Computed values

cubic CuAg3I4 (space group P-43m) by GGA-PBEsol (remark: doubtful) → total (electronic + ionic) dielectric constant 7.5
InGaAl2O6 (space group Cm) by GGA-PBE → total (electronic + ionic) dielectric constant 10.3
orthorhombic HfGeSi2O8 (space group C222) by GGA-PBEsol → total (electronic + ionic) dielectric constant 14.3
monoclinic Mg2GeSiN4 (space group P21) by r²SCAN → total (electronic + ionic) dielectric constant 8.5
tetragonal Si2GeN4 (space group I-42d) by GGA-PBE → total (electronic + ionic) dielectric constant 10.1
triclinic Na3Y3Se2S4 (space group P-1) by GGA-PBEsol → total (electronic + ionic) dielectric constant 13.7
BeIBr (space group Ima2) by r2SCAN+D3(BJ) → total (electronic + ionic) dielectric constant 4.3
monoclinic Mg2CdZnS4 (space group Pm) by GGA-PBEsol → total (electronic + ionic) dielectric constant 7.9
rhombohedral NaRhO2 (space group R-3m) by GGA-PBE → total (electronic + ionic) dielectric constant 10.7
hexagonal WMoO4 (space group P-6m2) by PBE+D3(BJ) (remark: doubtful) → total (electronic + ionic) dielectric constant 10.9
tetragonal ZrP2S6 (space group P42/m) by GGA-PBE → total (electronic + ionic) dielectric constant 9.4
MgZn2Si3N6 (space group P31m) by r2SCAN+D3(BJ)-ATM → total (electronic + ionic) dielectric constant 9.3
Cs2AgInCl6 double perovskite by GGA-PBEsol (remark: doubtful) → total (electronic + ionic) dielectric constant 10.0
zincblende MgSe by GGA-PBE → total (electronic + ionic) dielectric constant 7.3
orthorhombic CsSrCl3 (space group Cmcm) by GGA-PBE → total (electronic + ionic) dielectric constant 6.7
B4PN3 (space group P-43m) by GGA-PBEsol → total (electronic + ionic) dielectric constant 8.4